Computed values

SnP2O7 (space group P-1), n-type carriers
functional: r²SCAN+SOC
Seebeck coefficient at 600 K (doping 1e+18 per cm³): -532 μV/K
Seebeck coefficient at 600 K (doping 1e+19 per cm³): -336 μV/K
Seebeck coefficient at 600 K (doping 1e+20 per cm³): -154 μV/K
Seebeck coefficient at 600 K (doping 1e+21 per cm³): -37 μV/K

MgBa2AsP (space group Cmc21), n-type carriers
functional: r²SCAN+SOC
highest power factor over relaxation time (with a coefficient of at least 100 microvolt per K, 300 K): 3.6 ×10¹⁰ W/(m K² s)
highest power factor over relaxation time (with a coefficient of at least 100 microvolt per K, 600 K): 12 ×10¹⁰ W/(m K² s)
highest power factor over relaxation time (with a coefficient of at least 100 microvolt per K, 900 K): 30 ×10¹⁰ W/(m K² s)

PdIrF6 (space group R-3)
functional: r2SCAN meta-GGA
mean on site force constant (Pd): 200 N/m
mean on site force constant (Ir): 784 N/m
mean on site force constant (F): 145 N/m

CuZrSiP (space group P4/nmm)
functional: r2SCAN meta-GGA
formation energy: -0.79 eV/atom